non-crystalline SiO2 carrying 4.1 OH per nm² of surface, C atom (in a molecule with no bond to the surface; bonded to 2 H, C and P) of intact adsorbed BuPO3H2, θ = 0.69 nm⁻²; r2SCAN+rVV10 (remark: one small patch, and a learned potential made the glass; the surface is metastable, as it has a lower form); d_C-H 1.09 Å; bond distance R(C–C) 1.53 Å; d_C-P 1.78 Å; height relative to the topmost heavy atom of the surface before adsorption -0.8 Å
gaseous triethylamine (NEt3), C atom (bonded to 3 H and C; one of 3 alike), isolated-molecule calculation; r2SCAN+rVV10; d_C-H 1.09 Å; bond distance R(C–C) 1.52 Å
bare Si(100), with buckled dimers (p(2×2)), C atom (bonded to 3 H and Al; one of 2 alike) of intact adsorbed AlMe2Cl, coverage 0.85 per nm²; r2SCAN+rVV10 (remark: partly dissociated, with a bond stretched by over 18%; at best metastable, as a reacted form is lower); d_C-H 1.09 Å; d_C-Al 1.95 Å; height relative to the topmost heavy atom of the surface before adsorption 3.1 Å
(111) surface of iridium with 25% of its fcc hollows occupied by oxygen in a 2×2 superstructure, C atom (bonded to H and 2 C; one of 3 alike) of intact adsorbed pyridine, θ = 0.98 nm⁻²; r2SCAN+rVV10 (remark: at best metastable, as a reacted form is lower); d_C-H 1.08 Å; bond distance R(C–C) 1.38 Å; height relative to the topmost heavy atom of the surface before adsorption 3.1 Å
bare Ta(110), C atom (in CH3O; bonded to 3 H and O) of reacted MeOH (split into CH3O (on Ta) and H (on Ta)), coverage 0.81 per nm²; r2SCAN+rVV10 (remark: other products may be lower); d_C-H 1.09 Å; d_C-O 1.45 Å; height relative to the topmost heavy atom of the surface before adsorption 2.8 Å
gaseous N,N'-dimethyl-2,4-pentanediimine (enamine) (Hnacnac), C atom (bonded to 3 H and C; C-C 1.50 Å), isolated molecule; r2SCAN+rVV10; d_C-H 1.09 Å
β-Si3N4(0001) slab terminated by 6.0 NH2 and 6.0 NH per square nanometer of surface, C atom (in C10H14IrO4; bonded to 3 H and C; one of 4 alike) of the adsorbed product of the step N-H* + Ir(acac)3 → N-Ir(acac)2* + Hacac, θ = 0.67 nm⁻²; r2SCAN+rVV10 (remark: the product may have lower forms); d_C-H 1.09 Å; bond distance R(C–C) 1.50 Å; height relative to the topmost heavy atom of the surface before adsorption 4.9 Å
H/Si0.5Ge0.5(100)-(2×1) with two H per dimer, one on each atom, C atom (in C12H15Ru; bonded to H and 2 C; one of 3 alike) of reacted (benzene)(1,3-cyclohexadiene)ruthenium (turned into C12H15Ru (with H from the slab, on Si)), θ = 0.82 nm⁻²; r2SCAN+rVV10 (remark: one random arrangement of the alloy; other products may be lower); d_C-H 1.08 Å; smallest bond length d(C–C) 1.39 Å; d_max(C–C) 1.40 Å; height relative to the topmost heavy atom of the surface before adsorption 4.1 Å